Calculated properties

Within MACE-MPA-0 (machine-learned potential), NbVW intermetallic (space group P3m1, #156) is found to have a Hill shear modulus of 67.34 GPa, a polycrystalline Young's modulus (Hill) of 184.5 GPa, a single-crystal elastic constant C11 of 310.0 GPa, a single-crystal elastic constant C12 of 182.7 GPa, a single-crystal elastic constant C13 of 205.5 GPa and a single-crystal elastic constant C33 of 324.7 GPa. Within PET-OMat-S (machine-learned potential), the beryllium cadmium tin phosphide BeCdSn2P4 (space group I-4, #82) is found to have a Hill shear modulus of 37.47 GPa, a polycrystalline Young's modulus (Hill) of 94.17 GPa, a single-crystal elastic constant C11 of 96.88 GPa, a single-crystal elastic constant C12 of 47.31 GPa, a single-crystal elastic constant C13 of 47.71 GPa and a single-crystal elastic constant C33 of 101.3 GPa. Within PET-OMat-S (machine-learned potential), Ta8MnMo intermetallic (space group P-1, #2) is found to have a Hill shear modulus of 54.62 GPa, a polycrystalline Young's modulus (Hill) of 149.9 GPa, a maximum zone-centre vibrational frequency of the computational cell of 221.2 1/cm, a ΔH_mix relative to Ta4Mo (I4/m) and Ta4Mn (I4/m) of 6.747 meV/atom, a Hill-averaged Poisson ratio of 0.372 and a polycrystalline longitudinal sound velocity of 4.179 km s⁻¹. Within PET-OMAD-S (machine-learned potential), K2PbSSe (space group P21/m) is found to have a Hill shear modulus of 9.10 GPa, a polycrystalline Young's modulus (Hill) of 22.77 GPa, a Hill-averaged Poisson ratio of 0.252, a polycrystalline longitudinal sound velocity of 2.723 km s⁻¹, a polycrystalline shear wave velocity of 1.568 km s⁻¹ and a Debye temperature from elastic wave velocities of 157.6 K.